| crystal | space group | case | theory | remark | result |
|---|---|---|---|---|---|
| S₄SnW | Cm, No. 8 | isolated sheet, number of layers: 2 | DFT (LDA) | - | DOS within ~0.2 eV of EF 0.345 states/eV per atom |
| Cu₂HfSi₂ | I4/mmm, No. 139 | Pb_Si center, 1/10 substitution | r2SCAN-L | doubtful: it includes the strain energy of another functional's geometry | substitution energy 2.68 eV |
| BaC₂Mn₂ | I4/mmm, No. 139 | - | DFT-PBEsol | - | a 3.561 Å; c-axis lattice parameter 11.19 Å; density 6.347 g cm⁻³; ⟨dNN⟩ 2.189 Å; minimum distance between any two atoms 1.919 Å |
| InAl7N8 | Pm | O substituting for N (site 2 of 8), 1 in 16 | DFT (LDA) | doubtful: it includes the strain energy of another functional's geometry | substitution energy -0.11 eV |